DFT results

Calculations on Oᵢ in columbite-type ZnV₂O₆ with r²SCAN with HSE06 band edges (remark: further charges may be stable) yield an E_ZPL (electron capture, initial charge +1) of 1.93 eV, a Franck–Condon shift for electron capture at charge +1 of 0.96 eV, an average phonon energy for electron capture in charge state +1 of 72 meV, a Huang–Rhys factor (lower bound) for electron capture in the +1 charge state of 13.3, a classical activation energy for non-radiative electron capture by a centre of charge +1 of 0.25 eV and a peak emission energy E_em for electron capture at charge +1 (if radiative) of 0.97 eV.
Calculations on ZrSnBr6 (C2/m) with r²SCAN+rVV10 yield an exfoliation energy per unit area of 12.7 meV Å⁻², an exfoliation energy of 73 meV per atom, an ionization potential (IP) of the isolated layer of 6.40 eV and an electron affinity of the monolayer of 4.34 eV.
With r²SCAN with HSE06 band edges, we obtain for Hᵢ in Au₃SbS₃ (R3c, No. 161) an E_ZPL (hole capture, initial charge 0) of 1.46 eV, a lattice relaxation energy for hole capture by the 0 charge state of 0.17 eV, a mean phonon energy ħω for hole capture at q = 0 of 27 meV, a classical barrier height E_b for nonradiative h⁺ capture at q = 0 of 2.44 eV, an emission peak energy for radiative hole capture in charge state 0 of 1.29 eV and an emission linewidth at 300 K for hole capture by the 0 charge state of 0.23 eV.
Calculations on Hᵢ in double perovskite La₂ZnPtO₆ with HSE06 yield an E(+1/-1) - E_VBM of 2.32 eV and an E_CBM - E(+1/-1) of 1.03 eV.